Computed values

At the HSE06 level, orthorhombic CaGe2O5 [Pbam] shows a Nv*K* (electrons, HSE06) of 1, a HSE06 electron effective mass along the lightest direction of 0.32 m₀, a largest principal electron effective mass (HSE06) of 0.36 m₀, a minimum same-k energy spacing from the lowest conduction band to the next near the conduction band minimum in HSE06 of 2.17 eV, an assured electron complexity factor (HSE06) of 1 and an assured m*_DOS,e (HSE06) of 0.33 m₀.
According to r2SCAN, orthorhombic AlGa2Co [Cmmm] has a shear modulus μ of 71 GPa and a Young's modulus (Y) of 175 GPa.
According to r2SCAN+rVV10, Rb2MgSnS4 [I-42m] has an E_f of -1.25 eV/atom.
According to r2SCAN+rVV10, triclinic VLi2F6 [P-1] has a shear modulus μ of 21 GPa and a Young's modulus (Y) of 56 GPa.
According to r2SCAN, orthorhombic BeMgK2P2 [Ibam] has a V/N of 22.2 Å³ per atom.
At the RPBE level, the (11-2) surface plane of monoclinic In2Tl2PtPd3Ba2 [Pm] shows a *HCOO adsorption energy ΔE from RPBE of -1.63 eV.
According to r2SCAN, the (132) surface plane of tetragonal SnSi9 [I-4] (remark: may be polar) has an E_surf of 1.54 J/m^2.
At the RPBE level, the (01-12) surface plane of rhombohedral Ni2O3 (nickel sesquioxide) [R-3c] shows a RPBE adsorption energy of H of -1.08 eV, a *OOH adsorption energy ΔE from RPBE of 3.93 eV and a relative adsorption energy Ead(H) − Ead(OOH) at the RPBE level of -5.02 eV.
At the r2SCAN level, the (100) surface plane of tetragonal Sc2VO8P [I-4m2] shows an ionization potential of 7.79 eV.
At the r2SCAN level, the (01-1) surface plane of triclinic Pt4Ni20Ge22BAs [P1] (no spin) shows an E_surf of 1.38 J/m^2.
According to r2SCAN+rVV10, the (001) surface plane of monoclinic In5O6HCl4 [P21/m] has a χ (semilocal DFT) of 4.79 eV and an IE (semilocal DFT) of 7.59 eV.
At the r2SCAN level, the (012) surface plane of orthorhombic MgK2SiO4 [Pca21] (another cut) (remark: perhaps lowered by a distortion) shows an E_surf of 0.79 J/m^2.
At the r2SCAN level, a neutral missing Ru atom (v_Ru) in trigonal Ru2Sr4O9 [P321] (Ru-rich) shows an E_form of 6.77 eV.
At the PBEsol against the same mixture relaxed again level, CuAl31As31I [R3m] (compare: mixture) shows an energy above the competing phase assemblage at the GGA-PBEsol level of 24 meV per atom.
According to r2SCAN, rhombohedral Ta4Zr4Ca2C9 [R-3m] has a D_calc of 8.31 g/cm3, a formation energy ΔEcp relative to the most competing phases of 54 meV per atom, a cohesive energy (E_coh) of 7.43 eV/atom and a N(EF) of 0.25 per eV per atom.
At the r2SCAN level, the (10-11) surface plane of rhombohedral Al3ErGe3 [R-3] shows an E_vac − EF of 4.30 eV.
At the r2SCAN level, hexagonal Al7Cd3B12 [P-6m2] shows an E_f of 0.00 eV/atom.
At the r2SCANh level, triclinic Ti7Ba32SiN32 [P1] shows a V/N of 21.0 Å³ per atom.
At the r2SCAN level, Co3Ge [P63/mmc] shows a D_calc of 9.18 g/cm3, a cohesive energy (E_coh) of 4.45 eV/atom and a N(EF) of 0.863 per eV per atom.
According to HSE06, tetragonal AlVFe2 [P4/mmm] has a calculated band-gap energy of 0.77 eV.
According to r2SCAN+U, triclinic V4CrNaO12 [P-1] has a magnetic moment per atom of 0.00 μ_B/atom.
At the r2SCAN level, tetragonal Lu2O2Te [I4/mmm] shows a V/N of 18.1 Å³ per atom.
According to r2SCAN+rVV10, tetragonal MgLi2Br4 [I4/mmm] has a V/N of 22.9 Å³ per atom.
At the r2SCAN level, the (10-14) surface plane of hexagonal Hf2BN [P63/mmc] shows an E_surf of 2.40 J/m^2.